Computed values

## CuNiV2O7 (space group Cc)
MACE-MPA-0 (machine-learned potential) results
B_0: 60 GPa